## Al2O3 on 4H-SiC(0001), O atom (bonded to 3 Al at 1.77 to 1.86 Å; 3.1 Å from the defect's centre; 3.0 Å into the amorphous Al2O3 from the interface at the Si face (0001) of 4H-SiC) at an O vacancy (charge +2; 2.9 Å into the amorphous Al2O3 from the interface at the Si face (0001) of 4H-SiC) in a stack
hybrid DFT (HSE06) results
remark: one small model of the interface; includes a wider rearrangement of the stack; atoms move off their sites
intrinsic-atomic-orbital (IAO) charge of O (ground state): -0.88 e

## Ni (nickel) (Fm-3m), migration of the He interstitial, path: the lowest for long-range travel
RPBE results
remark: it may have changed its form; this method missed its lab check
migration barrier at +2% biaxial strain in the (111) plane in the most favourable orientation: 0.096 eV

## amorphous Zr2Al2O7, one Ar atom
PBE0-D3(BJ) on r²SCAN+rVV10 geometries results
remark: not checked against measurements; a learned potential made the glass
solution energy at the lowest site (from the free gas, negative if bound, median over 5 cells): 1.32 eV

## Si-O hydrolysis step in acidic wet etching of SiO2 (modeled by the SiF3-OSiH3 cluster) with aqueous H3O⁺, associative attack at 1 molar etchant, with 2 more water molecules included explicitly
PBE0-D3(BJ)/SMD//B3LYP-D4 results
remark: this method missed its lab check; in ωB97M-V/SMD it lies below a neighboring minimum, so is no barrier from that side; probably too high, as the hydronium must stay beside the bond
Gibbs energy of the third transition state relative to the separated reactants (Si-O breaks, 25 °C): 66.2 kJ/mol

## RuH2 adsorbed on Al/Ru-terminated RuAl(110)
r²SCAN+rVV10//rev-vdW-DF2 results
remark: the same calculation in rev-vdW-DF2 missed its lab check; the energy of spin polarization is rev-vdW-DF2's; some starts fell apart, so it may be short-lived; the slab's lower magnetic state isn't used
formation energy (against Ru(s) and H2(g)): 0.75 eV

## protolytic elimination of HCl from AlCl3 + HBr to form AlBrCl2 in the gas phase
transition-state theory with Eckart tunneling on r²SCAN-D4//ωB97X-D3(BJ) results
remark: the same calculation in ωB97M-V missed its lab check on rates; overstated, as the saddle lies below the reactants
log10 of the rate constant in cm³ molecule⁻¹ s⁻¹ (100 °C, high-pressure limit): -9.9
log10 of the rate constant in cm³ molecule⁻¹ s⁻¹ (200 °C, high-pressure limit): -10.3
log10 of the rate constant in cm³ molecule⁻¹ s⁻¹ (300 °C, high-pressure limit): -10.6
log10 of the rate constant in cm³ molecule⁻¹ s⁻¹ (400 °C, high-pressure limit): -10.9

## interstitial H near the SiO2/GaN interfaces on both polar faces, 1.6 Å into the amorphous SiO2 from interface 1, the Ga face, (0001), of GaN against SiO2, bonded to 1 O at charge +1, bonded to 1 Ga at charge -1
DFT (r2SCAN) results
remark: one site in one model; a metastable level in HSE06; the H stays a proton, with its electrons on the stack's own atoms; the same calculation in HSE06 missed its lab check
transition level above valence band of GaN (+1/0): 2.34 eV
transition level above valence band of GaN (0/-1): 1.28 eV

## interstitial O near the interface of a-SiO2 on a-InGaZnO4 (interface model 2), 5.1 Å into the amorphous SiO2 from interface 1, bonded to 2 Si at charge 0, Fermi level at the VBM of amorphous InGaZnO4, against O2 molecules
hybrid DFT (HSE06) results
remark: one site in one model; the defect moves or rebonds away from this site; not checked against measurements
formation energy (charge 0): 1.03 eV